First-principles data

formula	space group	system	method	remark	result
amorphous In-Ga-Zn oxide (In:Ga:Zn = 1:1:2)	-	Zn atom (neighbours O at 1.87, 1.87 and 2.07 Å; H at 1.81 Å; nearest metal In at 2.93 Å; 1.81 Å from the defect) at an O vacancy holding one H (charge +1; as H on metal; the missing O was bonded to 3 In and 1 Zn; nearest metals Zn at 1.9 Å, In at 2.2 Å, In at 2.3 Å, In at 2.7 Å and Zn at 3.6 Å)	LAK on r2SCAN geometries	such values missed their lab check; a learned potential made the glass; includes a lasting rearrangement of the glass	quadrupole coupling C_Q of ⁶⁷Zn -40.2 MHz; field-gradient asymmetry η 0.77
P segregated to the Σ17 (530)[001] symmetrical tilt grain boundary in body-centered cubic Mo	-	areal solute density 1.15 atoms/nm²	RPBE	the same calculation in r2SCAN missed its lab check	segregation energy from its most stable site in bulk Mo (negative if bound) (most stable site) -1.75 eV
Al2Ti	Cmmm	off-center Cl on Al's site, the 4j Al site, with the a axis shorter than b	r²SCAN	not checked against measurements	formation energy relative to that of Cl's most stable site (extreme Al-rich limit, where a native defect costs no energy) 1.75 eV; formation energy relative to that of Cl's most stable site (extreme Ti-rich limit, where a native defect costs no energy) 0.01 eV; formation energy relative to that of Cl's most stable site (chemical potentials midway between their two extremes) 0.60 eV
AlHCp adsorbed on Al/Sc-terminated Al3Sc(111)	-	-	rev-vdW-DF2	-	shortest bond from adsorbate Al to surface Sc 2.71 Å; shortest bond from adsorbate Al to surface Al 2.84 Å; shortest bond from adsorbate H to surface Sc 1.98 Å; longest Al-C bond length within the adsorbate 2.29 Å; longest C-C bond length within the adsorbate 1.43 Å; Al-H bond length within the adsorbate 1.71 Å
an isolated pair of neutral Pd and Cs atoms	-	lowest electronic state found, relative to the separate atoms	scalar-relativistic PBE0	not checked against measurements	interaction energy (0.35 Å apart) 9253.3 eV; interaction energy (0.4 Å apart) 6428.0 eV; interaction energy (0.45 Å apart) 4654.2 eV; interaction energy (0.5 Å apart) 3449.2 eV; interaction energy (0.6 Å apart) 1949.3 eV; interaction energy (0.7 Å apart) 1132.2 eV
α-cristobalite SiO₂ (101) with silanol number αOH = 4.9 nm⁻² (single silanols)	-	C atom (in C7H15N2, which has no bond to the surface; bonded to N and 2 C; one of 2 alike) of reacted N,N'-dimethyl-2,4-pentanediimine (enamine) (turned into C7H15N2 (with H from the slab, with no bond to the surface)), 0.61 nm⁻² coverage	PBEsol ΔSCF on r2SCAN+rVV10 geometries	its lab check passed, but had no case like this; other products may be lower	core-level C 1s binding energy (from the vacuum level of the adsorbate-free surface, calibrated to one measured line) 292.22 eV
isolated Cu⁰–Hf⁰ atom pair	-	lowest state found, referenced to the free atoms	scalar-relativistic CCSD(T)	not checked against measurements; lacks spin-orbit coupling, which matters here; less sure, as one determinant describes the pair poorly	interaction energy (1 Å apart) 140.5 eV; interaction energy (1.1 Å apart) 85.73 eV; interaction energy (1.2 Å apart) 52.56 eV; interaction energy (2 Å apart) -0.068 eV
the gas-phase ion-pair formation e⁻ + HfCl3(NEtMe) → HfCl3⁻ + NEtMe⁺ (rearranged) + e⁻	-	-	ωB97M-V//ωB97X-D3(BJ)	not checked against measurements	thermochemical threshold energy at 0 K 8.07 eV
Bi_O point defect in suspended monolayer BiOCl	-	-	dielectric-dependent range-separated hybrid r2SCAN	such values missed their lab check	transition level above valence band (-1/-2) 4.52 eV; transition level below conduction band (-1/-2) 0.41 eV; transition level relative to the vacuum level (-1/-2) -4.29 eV
clean silver (111) surface	-	ordered monolayer of the phosphonic acid C8H19O3P (R-PO(OH)2 → RPO3H* + ½ H2, R = octyl), coverage 4.63 molecules nm⁻², 1 per surface cell	rev-vdW-DF2	-	number of gauche bonds in the tails 0 per cell; mean number of bonds to the surface 2 per molecule; mean bond length from the molecule's O to the surface's Ag 2.25 Å
gaseous CoMe⁻	-	quartet, anion of: methylcobalt	PBE0-D3(BJ)//ωB97X-D3(BJ)	the doublet is spin-contaminated, so the true gap may differ much; a ground state's spin is unsure	electronic energy of the doublet relative to the quartet 0.34 eV
tantalum mononitride (TaN)	P6̄m2	random distribution of C on the N sublattice, concentration 24% on the nitrogen sublattice, 11.8 per 100 sites overall	PBEsol	-	density 15.0 g/cm³; volume change from the perfect crystal with as many sites (uncertain by 0.5 points or more) 1.3 %
amorphous Si₃N₄ film surface with NH₂ and NH site densities of 4.3 and 4.3 nm⁻², respectively	-	reaction N-H* + Hf(NMe2)4 → N-Hf(NMe2)3* + HNMe2 (Hf(NMe2)4 = tetrakis(dimethylamido)hafnium) at a full inhibitor layer of acetic acid (bound by AcOH + NH2* → C2H3O2* + NH3; 4.3 per nm²), less one molecule per cell,, lateral cell area 1.16 nm², under 10 Pa of gas	transition-state theory on rev-vdW-DF2//r2SCAN+rVV10	not checked against measurements; its edge-sharing tetrahedra may be unusually reactive; one patch of a glass that a learned potential made; the slab has a lower form; with estimated vibrations	log10 of the net rate per site in s⁻¹, ignoring competing reactions (150 °C) -9.2; log10 of the net rate per site in s⁻¹, ignoring competing reactions (250 °C) -8.4; log10 of the net rate per site in s⁻¹, ignoring competing reactions (350 °C) -7.8
InGaZnO4	P2/m	Al on Ga's site next to a vacancy of Zn, Ga and Zn ordered in rows, charge -1, spin 1/2, about C1 symmetry, nucleus: O with 2 Ga at 1.87 to 2.15 Å and 2 Zn at 2.00 to 2.03 Å, 2.54 Å from the atom with the most spin	r2SCAN on HSE06 geometries	this charge is never the stable one; in a test radical the isotropic part was over 25% off the all-electron value	isotropic ¹⁷O hyperfine coupling a -10.4 MHz; axial ¹⁷O hyperfine coupling b (A∥ = a + 2b) -14.2 MHz
wurtzite gallium(III) nitride	P6₃mc	Hᵢ-Nᵢ pair, charge 0, C1 symmetry, local vibrational mode: the 5th highest of 8	r²SCAN	-	harmonic wavenumber 824 cm-1; harmonic wavenumber (D in place of the defect's H) 801 cm-1; harmonic wavenumber (¹⁵N in place of ¹⁴N at the defect's N) 802 cm-1
aqueous-phase complexation of [MoCl₅(H₂O)]⁻ with Cl⁻ yielding [MoCl₆]²⁻ and H₂O	-	-	LC-ωPBE-D3(BJ)/SMD//B3LYP-D4 with no outer waters	the same calculation in ωB97M-V/SMD missed its lab check; the method's mean absolute error on like measurements is 8.8 log units; a species may have a lower form	log10 of the binding constant at 25 °C 5.1